tetragonal EuZn2Ge2 (P4/nmm, no. 129), (110) in-plane biaxial strain of +3% / DFT (PBEsol) / strain perpendicular to the (110) plane: -1.958 %
ScYN2 (P4/mmm) / DFT (PBE) (remark: without LO-TO splitting) / top zone-centre optical mode: 514 cm-1